First-principles data

PBE run on LaTh2SbO4 in P4/mmm finished: net magnetization = 0.00 μ_B/atom
HSE06 run on vacancy (CN = 4 site) neighboring Nb and Mg (Y2O3 host, Δμ(O) = −2 eV) finished: thermal trap depth of the first electron = 2.82 eV, ionic relaxation energy for the first excess electron = 1.21 eV, correlation energy (U) = 0.577 eV, binding energy Eb = 0.952 eV
VASP (PBEsol with hybrid band edges) run on SnSe containing 10^17.5 Ag atoms/cm³, grown at 700 °C and anion richness 1 (0 = anion-poor, 1 = anion-rich) finished: decimal logarithm of the hole number density per cubic centimetre = 19.75, log₁₀(compensating charge density/cm⁻³) = 16, chemical potential excess over saturation = -0.475 eV
r²SCAN-D4 geometry with tabulated atomic radii run on Ge-doped AlPO4 (ATO framework) with a charge-compensating proton finished: limiting pore diameter = 4.4 Å
r²SCAN run on Sr2PdAs2 in Immm, (100) surface finished: work function Φ = 2.01 eV
HSE06 run on RbPaO3 in Pm-3m, No. 221 finished: calculated Eg = 4.99 eV
r²SCAN run on HfO2: the (−111) surface of monoclinic HfO2 with 5 F and 1 H added, and 2 O removed, structure 8475af finished: E_rel (start = 0) = -1.55 eV
r²SCAN run on CdSc2S4 in Fd-3m finished: net magnetization = 0.00 μ_B/atom
PBEsol against the same mixture run on AgCdInS3 in P1, compare: mixture finished: formation energy with respect to competing phases (PBEsol) = 12 meV/atom
PBE run on WC/HfO2 (2 nm)/SiO2 (0.4 nm) with 1 Sc in the cap plane and 3 N in the oxygen plane finished: work of separation per unit area = 6.96 J/m²
RPBE run on LaRuGa(001) slab in P4/nmm, No. 129 finished: RPBE adsorption energy of N = -0.05 eV
r²SCAN run on HoRh3C in Pm-3m, No. 221 (remark: 4f moments left out) finished: net magnetization = 0.00 μ_B/atom
r²SCAN run on LaCu2Si2 in I4/mmm finished: formation energy from the elements = -0.62 eV/atom
r²SCAN run on Ho2RuPt in P4/mmm, No. 123 (remark: 4f levels left out) finished: calculated Eg = 0.00 eV
RPBE run on CaCo2Si2(001) slab in I4/mmm, No. 139 finished: RPBE adsorption energy of H = -0.25 eV, RPBE adsorption energy of N = 0.15 eV, difference in energy of adsorption (H minus N) at the GGA-RPBE level = -0.40 eV
PET-MAD, by classical dynamics run on Cu2HfGeS4 in Cm, element: Cu, temperature: 600, vacancies: 0 finished: Cu diffusion activation energy Ea (defect-free crystal, universal MLIP MD) = 0.48 eV